Simulation summary

At the SevenNet-0 (machine-learned potential) level, a Pb-on-Hf substitution (PbHf) in Hf2Zr2C3N in R-3m, no. 166 (substituted fraction x = 1/8) shows a substitution energy of 6.00 eV. At the DFT-PBEsol level, a Pd-on-Ni substitution (PdNi) in PtNiSi in Imm2, no. 44 ((110)-oriented, in-plane biaxial strain of +3%, 1 of 8 sites doped) shows a substitution energy of -0.26 eV. According to DFT-PBE, a Sb-on-Se substitution (SbSe) (site 2 of 2) in SnSSe in C2, no. 5 (substituted fraction x = 1/8) has a substitution energy of 1.57 eV. At the SevenNet-0 (machine-learned potential) level, a Pb-on-Li substitution (PbLi) (site 1 of 2) in Li2TaNbO6 in R3, no. 146 (substituted fraction x = 1/8) shows a substitution energy of 3.36 eV. At the DFT-PBEsol level, Sb substituting for Sn in SnGe2O6 in C2/c (1 in 4) shows a substitution energy of 1.74 eV. According to DFT-PBE, a Pt-on-Ni substitution (PtNi) in CoNiSi4 in P4/mmm, no. 123 (substituted fraction x = 1/4) has a substitution energy of 0.15 eV. According to rSCAN, a Sn-on-In substitution (SnIn) (site 3 of 4) in In4GaAlAs6 in P3m1, no. 156 (substituted fraction x = 1/12) (remark: doubtful: it includes the strain energy of another functional's geometry) has a substitution energy of 1.09 eV. According to DFT (LDA), a Mg-on-Li substitution (MgLi) in LiBGeO4 in I-4, no. 82 ((001)-oriented, in-plane biaxial strain of -1.2%, 1 of 8 sites doped) (remark: doubtful: it includes the strain energy of another functional's geometry) has a substitution energy of 1.50 eV. According to DFT-PBE, a Mo-on-Ta substitution (MoTa) in ditantalum pentoxide in Cmmm, no. 65 (substituted fraction x = 1/8) has a substitution energy of 3.54 eV. At the DFT (r2SCAN) level, F substituting for C (next to 2 Hf and 4 Ta) in HfTaC2 in P4/mmm (1 in 16) (remark: doubtful) shows a substitution energy of -1.95 eV. At the rev-vdW-DF2 level, a Sn-on-Bi substitution (SnBi) (3-fold site) in β-bismuth(I) iodide in C2/m, no. 12 (substituted fraction x = 1/12) shows a substitution energy of 0.63 eV. According to DFT (LDA), a Se-on-Te substitution (SeTe) (site 4 of 5) in Y2Te5 in P21/m, no. 11 (substituted fraction x = 1/20) (remark: doubtful: it includes the strain energy of another functional's geometry) has a substitution energy of -0.43 eV. At the DFT-PBE level, a Mg-on-Ti substitution (MgTi) in ScTiN2 in Pmmn, no. 59 (substituted fraction x = 1/8) shows a substitution energy of 1.55 eV. At the r2SCAN+rVV10 level, a P-on-S substitution (PS) in 2H-tungsten(IV) sulfide in P63/mmc, no. 194 (substituted fraction x = 1/16) (remark: doubtful: it includes the strain energy of another functional's geometry) shows a substitution energy of 1.93 eV. According to PET-OMat-S (machine-learned potential), a Zr-on-Hf substitution (ZrHf) in BaHfAl4 in F-43m, no. 216 (substituted fraction x = 1/4) has a substitution energy of -0.48 eV. According to r2SCAN+D3(BJ)-ATM, an As-on-Te substitution (AsTe) in Bi2TeI in R-3m, no. 166 (substituted fraction x = 1/8) (remark: doubtful) has a substitution energy of 0.64 eV. At the PET-OMat-S (machine-learned potential) level, a Ti-on-Sc substitution (TiSc) in thortveitite-type scandium pyrosilicate (substituted fraction x = 1/6) shows a substitution energy of 2.19 eV. At the r2SCAN+rVV10 level, Si substituting for Ga (next to 1 As, 1 P and 2 Sb) in Ga2Al4As2PSb3 in Pm (1 in 4) (remark: doubtful: it includes the strain energy of another functional's geometry) shows a substitution energy of 1.44 eV. At the DFT (r2SCAN) level, a Ga-on-Zn substitution (GaZn) (site 4 of 6) in Zn6S5Se in P3m1, no. 156 (substituted fraction x = 1/18) (remark: doubtful: it includes the strain energy of another functional's geometry) shows a substitution energy of 1.93 eV. At the DFT (r2SCAN) level, an Al-on-Sn substitution (AlSn) in SnSi9 in R3m, no. 160 (substituted fraction x = 1/4) shows a substitution energy of -0.29 eV. According to PBE+D3(BJ), a P-on-As substitution (PAs) in LiBeAs in P4/nmm, no. 129 (substituted fraction x = 1/8) (remark: doubtful: it includes the strain energy of another functional's geometry) has a substitution energy of -0.35 eV. According to PBE+D3(BJ), a Cl-on-Te substitution (ClTe) (3-fold site) in PtPdTe2S2 in Pm, no. 6 (substituted fraction x = 1/8) has a substitution energy of 0.10 eV. According to DFT-PBE, a Ni-on-Si substitution (NiSi) (site 3 of 3) in ZrTi3Si4 in Cmc21, no. 36 (substituted fraction x = 1/16) has a substitution energy of 0.68 eV. According to SevenNet-l3i5 (machine-learned potential), a Fe-on-Mn substitution (FeMn) in manganese diboride in P6/mmm, no. 191 (substituted fraction x = 1/8) (remark: not the ground state) has a substitution energy of 0.78 eV.